Crystal	Space group	Functional	Result
monoclinic Bi2FeScO6	P21, monoclinic	r²SCAN	e_33,max 4.00 C/m²; largest d_33 over all crystal orientations 80.9 pC/N; maximum shear-mode piezoelectric charge coefficient 79.7 pC/N; piezoelectric d coefficient for hydrostatic loading 50.5 pC/N; lowest principal piezoelectric d coefficient (E ∥ polar axis) -25.7 pC/N; maximum e31,f 3.32 C/m²
orthorhombic kappa-Ga2O3	-	GGA-PBEsol	e_33,max 1.00 C/m²; largest d_33 over all crystal orientations 8.2 pC/N; maximum piezoelectric voltage constant g_33 44.8 mV m/N; maximum shear-mode piezoelectric charge coefficient 17.6 pC/N; piezoelectric d coefficient for hydrostatic loading 1.3 pC/N; largest squared coupling factor of the longitudinal thickness mode 2.2 %
Cs3Na3Be3(BO3)4	R3m	GGA-PBEsol	e_33,max 0.23 C/m²; largest d_33 over all crystal orientations 5.8 pC/N; maximum piezoelectric voltage constant g_33 86.5 mV m/N; maximum shear-mode piezoelectric charge coefficient 12.3 pC/N; largest squared coupling factor of the longitudinal thickness mode 0.7 %; lowest principal piezoelectric d coefficient (E ∥ polar axis) 0.3 pC/N
BaTiO3	Cmc21	r²SCAN	e_33,max 4.21 C/m²; largest d_33 over all crystal orientations 24.5 pC/N; maximum piezoelectric voltage constant g_33 27.5 mV m/N; maximum shear-mode piezoelectric charge coefficient 79.8 pC/N; piezoelectric d coefficient for hydrostatic loading 9.8 pC/N; largest squared coupling factor of the longitudinal thickness mode 7.5 %